Simulation summary

Q: What does RPBE on r²SCAN+rVV10 geometries give for Cd single atom on defective free-standing graphene with one C vacancy (remark: the same calculation in r2SCAN+rVV10 missed its lab check)?
A: The −ΔE_ads at the most stable site, relative to the free atom is -0.03 eV, the saddle-point energy for passing through, measured from the free-atom limit is 4.64 eV, the energy at the most stable site relative to an adatom on the pristine sheet is -0.09 eV and the transition-state energy for passing through the sheet, relative to an adatom on the pristine sheet is 4.52 eV.